| formula | symmetry | theory | density of electronic states g(E) within roughly 0.2 eV on either side of the Fermi level [states/eV per atom] |
|---|---|---|---|
| tetragonal AuTa2 | #140 | r2SCAN+SOC | 0.692 |